DFT results

At the HSE level, Tc incorporated on the Sn sublattice (Tc_Sn) in tetragonal rutile SnO2 (charge 0, spin 3/2, about D2h symmetry, nucleus: Sn with 6 O at 2.06 to 2.07 Å, 3.71 Å from the atom with the most spin, mean of 4 alike, the higher in isotropic coupling's size of 2 such) (remark: the isotropic part lacks core polarization) shows a ¹¹⁹Sn isotropic hyperfine parameter of -34.9 MHz and an anisotropic ¹¹⁹Sn hyperfine coupling constant b (A∥ = a + 2b) of -1.42 MHz.
According to HSE06 + transition-state theory with a kT/h prefactor, silicon dangling bond with two Si neighbors and one O neighbor, near the interface of an Al2O3/SiO2 bilayer on Si(001) (0.5 Å into the Si from interface 1, the upper (001) face of Si against SiO2, total charge 0, reaction: Si• + H2 → Si-H + H) (remark: one path at one site in one model; the released atom ends up bonded, not free; this method missed its lab check) has a log10(k_forward [s⁻¹]), ZPE included, at 125 °C of 4.0, a log10(k_forward [s⁻¹]), ZPE included, at 400 °C of 7.8, a log10 k_−1 (k_−1 in s⁻¹, reverse step, ZPE-corrected) at 125 °C of 4.9 and a log10 k_−1 (k_−1 in s⁻¹, reverse step, ZPE-corrected) at 400 °C of 8.4.
According to HSE06 (partly with r²SCAN force constants) + T-matrix and Boltzmann transport, Cu incorporated on the Mg sublattice (Cu_Mg) in rock-salt MgO (charge state q = 0, spin S = 1/2) (remark: the same calculation in r2SCAN missed its lab check; leaves out scattering by the defect's spin or reorientation; from a small supercell, whose images affect the defect strongly) has a concentration of defects at which the phonon thermal conductivity at 300 K falls by 10% of 2.9e+19 cm^-3 and a concentration of defects at which the phonon thermal conductivity at 300 K falls by 50% of 5e+20 cm^-3.
At the r²SCAN+rVV10//rev-vdW-DF2 level, SiH3CH3 adsorbed on Si-terminated MnP-type RhSi(011) (axes b < a < c) precovered with 8.8 Cl per nm² (1.58 nm² of surface per periodic cell) (remark: the same calculation in rev-vdW-DF2 missed its lab check on clean surfaces; a pose with a barely broken bond is lower; an adsorbed state may be short-lived; it binds differently on the clean surface) shows an adsorption energy penalty vs. the clean surface (positive = weaker binding) of 0.32 eV.
At the PBEsol on r²SCAN+rVV10 geometries level, perovskite BaTiO3 with 4 Ca for Ba and 4 Zr for Ti in 8 formula units (one quasi-random cell, stress-free, space group P1, pseudocubic axes a ≤ b ≤ c) (remark: not checked against measurements) shows a mean Z*aa(O) of -2.92 e, an average Born effective charge of O along the b axis of -2.88 e and an average Born effective charge of O along the c axis of -2.72 e.
According to GGA-PBEsol, the band of the C-H stretch of CH bonded to two C (2 modes per cell) at the reacting site after the step Si-H* + Ir(acac)3 → Si-Ir(acac)2* + Hacac on (2×1)-reconstructed Si(100) surface with each dimer atom capped by a single H (cell covering 1.2 square nanometres) (remark: the product may have lower forms) has an average length of the stretching bonds of 1.094 Å.
According to r²SCAN, an In atom (bonded to 6 O at 2.13 to 2.41 Å) in amorphous oxide with a metal composition of In:Ga:Zn = 2:1:3 (melt-quench model no. 6, without defects) (remark: such values missed their lab check, which had only other elements; a learned potential made the glass) has a ¹¹⁵In C_Q of 208 MHz and an electric field gradient asymmetry parameter of 0.62.
According to rev-vdW-DF2, CH3CH(CH)NCHCNC(CH3)CH3 adsorbed on Co/Si-terminated CoSi2(110) has a net atoms-in-molecules (AIM) charge of the adsorbate of -2.16 e, a work-function difference between the surface with and without the adsorbate, one adsorbate per 1.62 nm² of -1.13 eV and a largest harmonic frequency of the adsorbed species of 3040 cm-1.